First-principles data

| compound | space group | theory | result |
|---|---|---|---|
| orthorhombic AlInBa₃Ge₂ | Imm2 | DFT-r2SCAN | real part of the dielectric function at 633 nm 8.8; ε″(633 nm) 15 |
| rhombohedral VMgAc₂O₆ | R3̄ | r²SCAN+U | depth of the other spin channel's band edge below the valence band maximum 1.48 eV; onset of opposite-spin states above the bottom of the conduction band 0.66 eV |
| cubic ZnCuNiZr | F4̄3m | DFT-r2SCAN | Ni–Zn nearest-neighbor distance 2.65 Å; Zr–Cu nearest-neighbor distance 2.65 Å; Zr–Ni nearest-neighbor distance 2.65 Å |
| NiTiGe half-Heusler | - | r²SCAN shifted to the HSE06 gap | long-wavelength limit of the optical refractive index n_∞ 4.37; ε_∞ 19.1; 589 nm refractive index 5.66; photon energy at which the direct absorption coefficient reaches 1 μm⁻¹ 1.85 eV; calculated blueshift of the absorption onset from the bandgap 1.00 eV; photon energy at which the direct absorption coefficient reaches 10 μm⁻¹ 1.86 eV |
| Ca2RhIrO6 | C2/m | DFT-r2SCAN | plasma frequency 1.28 eV; Fermi velocity v_F (rms) 1.68 ×10⁵ m/s; ρ_0 × λ 57.3 ×10⁻¹⁶ Ω m²; smallest intraband plasma frequency 0.34 eV; Drude plasma energy (maximum over directions) 1.90 eV; electrical resistivity times electron mean free path (ρ·λ) for transport along the best axis 25.6 ×10⁻¹⁶ Ω m² |
| tetragonal Au₂USi₂ | P4/nmm | DFT-r2SCAN | U 6d electron count per atom (filled states) 2.7; occupied U 6d band centre relative to E_F -3.44 eV; U 5f electron count per atom (filled states) 3.1; occupied U 5f band centre relative to E_F -0.85 eV; Au 5d electron count per atom (filled states) 9.5; occupied Au 5d band centre relative to E_F -6.15 eV |
| monoclinic MnLiNaO₃ | C2/m | r²SCAN+U | μ_Mn 2.66 μ_B |
| rhombohedral In₂Ag₄MgCa | R3̄m | DFT-r2SCAN | average QTAIM charge of Ca 1.37 e; average QTAIM charge of Mg 1.59 e; average QTAIM charge of Ag -0.73 e; average QTAIM charge of In -0.02 e |